First-principles data

Formula; System; Theory; Remark; Mo–O distance in the transition state, breaking bond [Å]; Transition-state imaginary-mode wavenumber with immobile slab atoms, sign dropped [cm⁻¹]; Transition-state net Bader charge of the adsorbate [e]; ZPE correction to Ea,fwd [eV]
the reaction MoO2I2* → MoOI2* + O* on Mo(110) precovered with 14.3 Zn per nm²; 1.12 nm² cell; rev-vdW-DF2; DFT didn't follow the whole path; 3.00; 28; -1.34; -0.01